Formula	Space group	Functional	Remark	Formation energy from the elements [eV/atom]	measured
LiNO₃	R3̄c, no. 167	DFT-PBE	doubtful: it includes the strain energy of another functional's geometry	-0.95	formation enthalpy -488 kJ/mol (trigonal)